Computed values

1. AsLu12PS8 [Amm2]: r²SCAN mean distance from P to its 8 nearest neighbours 2.905 Å
2. Ba3MoO9Ti2 [P-3m1], neutral vacancy on the O sublattice (next to 1 Mo and 1 Ti), 30-site supercell, all Δμ = 0 relative to the elemental phases: r²SCAN+rVV10 defect formation energy 6.26 eV